First-principles data

With transition-state theory on HSE06-D3(BJ)//r²SCAN+rVV10, we obtain for the reaction O-SbCl2* + H2S → O-SbCl(SH)* + HCl (co-reactant's ligand exchange; following O-H* + SbCl3 → O-SbCl2* + HCl; the grafted Sb is bonded to one O of the surface) on SiO2(101) surface (α-cristobalite) bearing 4.9 OH/nm² as single silanols (1.63 nm² cell) (remark: r2SCAN+rVV10 missed its lab check on barriers; a higher saddle may lie on the way; the products lie above the transition state) a log10(rate/s⁻¹) per free site from the gas at 1 Torr, 100 °C of -1.5, a log10(rate/s⁻¹) per free site from the gas at 1 Torr, 200 °C of -0.9, a log10(rate/s⁻¹) per free site from the gas at 1 Torr, 300 °C of -0.4, a log10(rate/s⁻¹) per free site from the gas at 1 Torr, 400 °C of -0.1, a log10(k/s⁻¹) from the adsorbed state at 100 °C of 2.2 and a log10(k/s⁻¹) from the adsorbed state at 200 °C of 4.0.